Calculated properties

According to LAK ΔSCF on r2SCAN geometries, an O atom (of a hydroxyl; neighbours Zn at 2.06 Å (which has 4 O), In at 2.28 Å (6 O), In at 2.32 Å (5 O); H at 0.969 Å; 0.97 Å from the defect) at interstitial H (charge -1; as a hydroxyl; nearest metals Zn at 2.4 Å, In at 2.6 Å, In at 2.7 Å, In at 3.0 Å and In at 3.3 Å) in non-crystalline In–Ga–Zn oxide with [In]:[Ga]:[Zn] = 4:1:1 (remark: a learned potential made the glass; metals trap two of the electrons, and in HSE06 such forms are almost never as stable as charge +1; includes a lasting rearrangement of the glass; without the cell's charged background, about 0.2 eV higher per unit of positive charge) has an E_B(O 1s) − ⟨E_B(O 1s, defect-free film)⟩ of 1.81 eV.
According to HSE06 ΔSCF, an O atom (bonded to 1 Si at 1.57 Å and 1 Hf at 1.96 Å with an angle of 158°; 4.3 Å from the defect's centre; 0.8 Å into the amorphous SiO2 from the interface) at interstitial H (charge -1; 0.5 Å into the amorphous SiO2 from the interface) in a stack of amorphous SiO₂ with a monoclinic HfO₂(001) overlayer (remark: atoms' shifts narrowly missed their lab check; one small model of the interface) has a defect-induced shift in the O 1s binding energy of the same atom of -0.26 eV.